Simulation summary

Within r2SCAN+rVV10, the ligand transfer F* + Zn(CH3)2 → CH3* + ZnF(CH3), which hands CH3 to a top Hf atom (originally bonded to 5 F and 3 O) on F-covered monoclinic HfO2(-111), 18.3 F atoms/nm² (1.31 nm² slab cell) (remark: the starting site has a lower form; the surface is metastable, as it has a lower form) is found to have a r(C–Hf) for the newly formed bond, product of 2.19 Å.